Simulation summary

orthorhombic PtTiSi₂ (Pmn2₁, no. 31), (100) facet, 8.1 Å thick by DFT-PBE -> work function φ 4.40 eV